Calculated properties

Q: What does HSE give for the (102) ZnMgSe2 surface (space group I-42d, tetragonal) (top layer ZnMgSe2, then ZnMgSe2, from the bulk band edges)?
A: The ionization energy is 6.53 eV.

Task: estimate the r²SCAN result for the (001) Ir2NbScSb2 surface (space group Pmn2_1, orthorhombic) (top layer half a plane of Ir, then ScSb, from the bulk band edges).
Answer: ionization energy 4.11 eV

Task: estimate the r²SCAN result for the (001) surface of LiSr3IrO6 (space group C2/c) (ending in Sr over O, from the bulk band edges).
Answer: ionization energy 2.58 eV

Task: estimate the r²SCAN result for the (100) In2Ca3P4 surface (space group Pnnm, orthorhombic) (top layer half a plane of Ca, then In, from the bulk band edges).
Answer: ionization energy 3.61 eV

Task: estimate the HSE result for the (100) Y3LaS6 surface (space group P2_1/m, monoclinic) (top layer S, then Y and S, from the bulk band edges).
Answer: ionization energy 5.67 eV

Q: What does HSE give for the (11-20) 2H-CoAgO2 surface (top layer CoAgO2, then CoAgO2, from the bulk band edges)?
A: The ionization energy is 6.06 eV.

Q: What does HSE give for the (100) NiMg3O4 surface (space group Pm-3m, cubic) (top layer MgNiO2, then Mg2O2, from the bulk band edges)?
A: The ionization energy is 5.97 eV.

Task: estimate the HSE result for the (001) ScCuOSe surface (space group P4/nmm, tetragonal) (top layer half a plane of Cu, then Se, from the bulk band edges).
Answer: ionization energy 5.56 eV

Task: estimate the r²SCAN+rVV10 result for the (01-18) GaCdSbS surface (space group R3m, rhombohedral) (top layer half a plane of CdS, then GaSb, from the bulk band edges).
Answer: ionization energy 4.86 eV

Task: estimate the HSE result for the (10-10) Sr2BaO3 surface (space group P-3m1, trigonal) (top layer half a plane of BaO, then SrO, from the bulk band edges).
Answer: ionization energy 4.39 eV

Task: estimate the r²SCAN result for the (001) Al2Ag2Se3S surface (space group C2, monoclinic) (top layer Ag, then Se, from the bulk band edges).
Answer: ionization energy 5.87 eV

Q: What does r²SCAN+rVV10 give for the (11-1) Ga2Cu2Te3S surface (space group C2, monoclinic) (top layer CuGaTeS, then Cu, from the bulk band edges)?
A: The ionization energy is 4.87 eV.

Task: estimate the r²SCAN result for the (11-20) SrBaNF surface (space group R3m, rhombohedral) (top layer SrBaNF, then SrBaNF, from the bulk band edges).
Answer: ionization energy 2.16 eV

Q: What does r²SCAN+rVV10 give for the (100) surface of BiIn2S4 (space group P4/nnc) (ending in 2 S over BiIn2, from the bulk band edges)?
A: The ionization energy is 6.51 eV.

Task: estimate the r²SCAN result for the (100) BiLuO3 surface (space group Pnma, orthorhombic) (top layer 2 O, then BiO, 2 Lu, BiO, 2 O, 2 O and BiO, from the bulk band edges).
Answer: ionization energy 6.01 eV

Q: What does r²SCAN+rVV10 give for the (10-1) C16H15CdClN2O2S surface (space group P-1, triclinic) (top layer H, then H (out of CH2), S, C, half a plane of C, H, CH (out of CH2), CH and C, from the bulk band edges)?
A: The ionization energy is 5.63 eV.

Task: estimate the r²SCAN+rVV10 result for the (20-1) Al2Ag2Te3Se surface (space group C2, monoclinic) (top layer Te, then Al, from the bulk band edges).
Answer: ionization energy 5.55 eV

Task: estimate the HSE result for the (0001) surface of AgRuO3 (space group R-3) (ending in Ag over 3 O, from the bulk band edges).
Answer: ionization energy 5.66 eV

Task: estimate the HSE result for the (112) kesterite-type ZnCu2GeS4 surface (top layer 3 S (out of 4 S), then Cu2ZnGe, from the bulk band edges).
Answer: ionization energy 6.38 eV

Q: What does r²SCAN give for the (001) PtCu2Er2Ba3O10 surface (space group C2/m, monoclinic) (top layer half a plane of O, then BaO, from the bulk band edges) (remark: 4f levels left out)?
A: The ionization energy is 5.08 eV.

Task: estimate the HSE result for the (011) Ba2SiTe2Se2 surface (space group P2_1/m, monoclinic) (top layer BaTe, then Se, from the bulk band edges).
Answer: ionization energy 4.73 eV

Task: estimate the r²SCAN+U result for the (01-15) surface of Ba2La2CoTe2O12 (space group R-3) (ending in O (out of TeO3) over LaO2, Ba, O, TeO2 (out of TeO3), Co, TeO3, O, Ba, LaO2, LaO2, Ba, O, TeO3 and Co, from the bulk band edges).
Answer: ionization energy 5.55 eV

Task: estimate the r²SCAN+rVV10 result for the (001) C4H4BrCsN2O3 surface (space group P2_1/c, monoclinic) (top layer H, then O, from the bulk band edges).
Answer: ionization energy 6.11 eV

Task: estimate the HSE result for the (110) CuAg2AsS4 surface (space group I-4, tetragonal) (top layer S, then AgAs, from the bulk band edges).
Answer: ionization energy 6.48 eV

Task: estimate the r²SCAN result for the (110) In2Cu2SeS3 surface (space group C2, monoclinic) (top layer Cu, then S, from the bulk band edges).
Answer: ionization energy 5.14 eV

Task: estimate the r²SCAN+rVV10 result for the (011) BaRbPS4 surface (space group Pnma, orthorhombic) (top layer Rb, then S, from the bulk band edges).
Answer: ionization energy 4.68 eV

Q: What does HSE give for the (010) surface of Ba4In6O13 (space group Iba2) (ending in InO over O, from the bulk band edges)?
A: The ionization energy is 5.93 eV.

Q: What does HSE give for the (100) Nb2Ni4O9 surface (space group Pbcn, orthorhombic) (top layer Ni2O2, then O, from the bulk band edges)?
A: The ionization energy is 6.63 eV.

Task: estimate the HSE result for the (110) SnIn2ZnP4 surface (space group I-42m, tetragonal) (top layer ZnSnP2, then P, from the bulk band edges).
Answer: ionization energy 5.67 eV

Task: estimate the HSE result for the (100) surface of Ag2VO(P2O7) (space group P21/c) (ending in O (out of AgO) over Ag (out of AgO) and OP, from the bulk band edges).
Answer: ionization energy 7.88 eV

Task: estimate the HSE result for the (10-10) surface of C40 CrSi2 (space group P6222) (ending in 2 Si over Si, from the bulk band edges).
Answer: ionization energy 4.70 eV

Q: What does HSE give for the (100) surface of SnTe2S6 (space group C2/m) (ending in Te over 2 S, from the bulk band edges)?
A: The ionization energy is 5.62 eV.